GLLB-SC run on orthorhombic Pb3ZrTi2O9 (lead zirconium titanium oxide) (No. 25), -1% (001) biaxial strain (remark: doubtful) finished: direction-averaged hole mass m_h (harmonic mean) = 0.607 m_e
HSE06 run on orthorhombic SnSi5Ge6 (No. 25), [100] axis strained uniaxially by -1% (remark: doubtful: the step to a band edge, which was taken from another method's bands, may not hold here) finished: calculated direct band gap = 0.797 eV